DFT results

Compound, Theory, Remark, Base-10 logarithm of the desorption rate constant in s⁻¹ at 200 °C, Base-10 logarithm of the desorption rate constant in s⁻¹ at 300 °C, Base-10 logarithm of the desorption rate constant in s⁻¹ at 400 °C
CO/Mo(110), detailed balance with unit sticking on RPBE//rev-vdW-DF2, the same calculation in rev-vdW-DF2 missed its lab check on binding energies, 0.9, 3.5, 5.3